Computed values

| compound | theory | valence offset (film less substrate) [eV] | conduction offset (film less substrate) [eV] |
|---|---|---|---|
| hexagonal BeO (11-20) on rhombohedral Cs<sub>2</sub>O (0001) | r2SCAN+rVV10 with HSE06 band edges | -6.01 | 1.32 |